First-principles data

- CuPt4Sn [C2/m]: r2SCAN+D3(BJ) V/N 15.3 Å³ per atom